Calculated properties

| Compound | System | Theory | min. d(Au–Au), intracluster [angstrom] | Shortest adsorbate–Se(surface) distance [angstrom] | Total Bader charge of the cluster [e] | m_s of the cluster (Hirshfeld, net) [Bohr magnetons] | E_adh (vs. isolated cluster at its as-adsorbed geometry, positive if bound) [eV] |
|---|---|---|---|---|---|---|---|
| adsorbed Au2 cluster on the basal plane of monolayer 1T-PtSe₂ | lowest-energy flat-lying configuration | r2SCAN+rVV10 | 2.58 | 2.60 | -0.07 | 0.0 | 1.63 |